{"compound": "gaseous InMe2Cl⁻", "system": "doublet, anion of: chlorodimethylindium", "method": "ωB97X-D3(BJ)", "In partial atomic charge (Hirshfeld) [e]": 0.14, "Hirshfeld group charge of each methyl ligand [e]": -0.33, "Cl partial atomic charge (Hirshfeld) [e]": -0.48, "In Hirshfeld spin population": 0.72, "Hirshfeld spin population per CH3 ligand": 0.12, "Cl Hirshfeld spin population": 0.05}
{"compound": "2H-tungsten diselenide", "system": "Sr substituting for W (SrW), using elemental reference phases for the atomic chemical potentials", "method": "HSE06", "remark": "not converged with the cell's size; a hybrid suits this metal reservoir poorly; not checked against measurements", "defect formation energy at mid-gap [eV]": 2.74, "stable charge state q at midgap E_F [e]": -1, "ΔE_f(q = -1) with the Fermi energy at the VBM [eV]": 3.50}